First-principles data

According to r2SCAN and HSE06, La3CuO6 (Cmc2_1) has a longitudinal piezoelectric e constant maximised over direction of 0.17 C/m2, an effective d_33 along the optimum direction of 0.7 pC/N, a maximum piezoelectric strain constant in shear of 2.2 pC/N, an abs(d_h) of 2.5 pC/N, a longitudinal g_max of 4.4 mV m/N and a largest squared thickness coupling factor of 0.1 %. According to r2SCAN, BaMgO2 (P3_121) has a u_rms,∥c(Ba, 298 K) of 0.088 angstrom, an rms displacement of Ba perpendicular to c at 298 K of 0.092 angstrom, a u_rms,∥c(Mg, 298 K) of 0.078 angstrom, an rms displacement of Mg perpendicular to c at 298 K of 0.078 angstrom, a u_rms,∥c(O, 298 K) of 0.100 angstrom and an rms displacement of O perpendicular to c at 298 K of 0.102 angstrom. At the r2SCAN+U level, CoVO4 (C2/m) (for T = 300 K) shows a lattice thermal conductivity of 22 W m⁻¹ K⁻¹, an isotopically pure κ_ph of 22 W m⁻¹ K⁻¹, a lattice thermal conductivity at a crystallite size of 100 nm of 12 W m⁻¹ K⁻¹, a lattice thermal diffusivity of 8.1 mm²/s, a C_V per unit volume of 2.67 MJ/(m³ K) and a heat-capacity-weighted phonon–phonon linewidth in per cent of frequency of 1.0. According to r2SCAN, sodalite-type Li4Be3(PO4)3Cl has a total (electronic + ionic) dielectric constant of 5.0.